According to PBEsol+SOC, SnZnCa (No. 186) has an rms electron speed at EF of 0.59 ×10⁶ m/s, an electronic density of states N(EF) for both spin directions of 0.12 per eV per atom, a total e–ph coupling constant of 0.11, an electron-phonon coupling parameter for transport of 0.11, a phonon energy ħω where cumulative λtr(ω) reaches λtr/2 of 13 meV and an energy below which phonons contribute half of the electrical resistivity at 77 K of 11 meV.
According to DFT (r2SCAN), Zr6Pd7Al16 (Fm-3m) has an rms electron speed at EF of 0.45 ×10⁶ m/s, an electronic density of states N(EF) for both spin directions of 0.23 per eV per atom, a total e–ph coupling constant of 0.33, an electron-phonon coupling parameter for transport of 0.31, a phonon energy ħω where cumulative λtr(ω) reaches λtr/2 of 13 meV and an energy below which phonons contribute half of the electrical resistivity at 77 K of 9.5 meV.
At the DFT (r2SCAN) level, Tm3Ni6Ga2 (Im-3m) shows an rms electron speed at EF of 0.23 ×10⁶ m/s, a logarithmic average phonon frequency ω_log of 15 meV, a coupling-weighted RMS phonon energy of 16 meV, an EPC constant λ × second moment of the phonon energy ⟨ω²⟩ of 100 meV², a λ-weighted median phonon energy of 15 meV and a maximum phonon energy of 35 meV.
According to DFT (r2SCAN), Pt2Ta (No. 63) has an rms electron speed at EF of 0.58 ×10⁶ m/s, a logarithmic average phonon frequency ω_log of 9.6 meV, a coupling-weighted RMS phonon energy of 12 meV, an EPC constant λ × second moment of the phonon energy ⟨ω²⟩ of 58 meV², a λ-weighted median phonon energy of 10 meV and a maximum phonon energy of 25 meV.